Compound & Symmetry & System & Theory & Remark & Result \\
\hline
SiGe & R3 & Sb substituting for Ge (next to 2 Ge and 2 Si), 1 in 16 & HSE06 hybrid DFT & - & computed gap between filled and empty levels 0.000 eV \\
NiRu8 & I4/mmm & - & WC & doubtful: it includes the strain energy of another functional's geometry & formation energy 0.11 eV/atom \\
Mg$_2$ScCu & #12 & point defect $\mathrm{Cd_{Mg}}$ (12-fold site), 1 in every 16 substituted & DFT-LDA & doubtful: it includes the strain energy of another functional's geometry & substitution energy -0.50 eV \\
Pd2Cu3Ga8 & Cmmm & Zn substituting for Ga (next to 4 Cu, 4 Ga and 2 Pd), 1 in 16 & r2SCAN meta-GGA & - & change in volume per atom -0.415 % \\
Cu$_4$TiTe$_4$ & #121 & neutral point defect $\mathrm{Li_{i}}$, 36-atom simulation cell, with respect to the elemental phases & r2SCAN meta-GGA & - & formation energy -0.35 eV \\
Hf$_3$Te & #1 & point defect $\mathrm{S_{Te}}$, 1 in every 8 substituted & r2SCAN meta-GGA & - & lattice constant a 5.534 Å; lattice constant b 8.368 Å; lattice constant c 8.386 Å; mean distance from the doped site to its 9 nearest neighbours 2.776 Å; change in volume per atom -1.739 % \\
V$_5$Cr$_4$Ni & #123 & - & DFT-LDA & - & computed band gap 0.00 eV \\
VWB$_2$ & #38 & - & r2SCAN meta-GGA & - & volume 9.7 Å³/atom \\
W$_2$CrS$_4$Se$_2$ & #156 & neutral point defect $\mathrm{Va_{S}}$ (site 3 of 4), 36-atom host supercell & r2SCAN meta-GGA & doubtful: the cells may be in different spin or electronic states, so their differences needn't come from the stated change & net spin moment of the cell 8 μB; largest spin moment on one atom 2.357 μB \\
Si$_2$Te & #63 & 2D form, layer count 1 & HSE06 hybrid DFT & doubtful & computed band gap 0.29 eV \\
HfGeO$_4$ & #125 & point defect $\mathrm{Y_{Hf}}$, 1 in every 8 substituted & r2SCAN meta-GGA & - & computed widest gap near the Fermi level 4.614 eV; computed gap between filled and empty levels 0.000 eV \\
wolframite-type MgMoO4 & P2/c & Re substituting for Mg, 1 in 4 & PBEsol+SOC & doubtful: the moment doesn't fit the electron count, so bands are partly filled on this k-mesh & net spin moment of the cell 0.835 μB; largest spin moment on one atom 0.950 μB; largest orbital moment on one atom, in size 0.042 μB \\
Nb$_5$Fe & #12 & - & r2SCAN meta-GGA & - & magnetic moment 0.09 μB/atom \\
Sc$_5$BiSe$_4$ & #71 & neutral point defect $\mathrm{Va_{Sc}}$ (site 3 of 3), 30-atom simulation cell, with respect to the elemental phases & r²SCAN+SOC & doubtful: it includes the strain energy of another functional's geometry & formation energy 0.43 eV \\
RbKPb$_2$I$_6$ & #146 & neutral point defect $\mathrm{K_{i}}$, 30-atom host supercell & HSE06 hybrid DFT & - & computed widest gap near the Fermi level 2.655 eV; computed gap between filled and empty levels 0.000 eV \\
ZrCuGa & #216 & point defect $\mathrm{Ti_{Zr}}$, 1 in every 8 substituted & r2SCAN meta-GGA & - & lattice constant a 5.930 Å; mean distance from the doped site to its 4 nearest neighbours 2.503 Å; change in volume per atom -1.304 % \\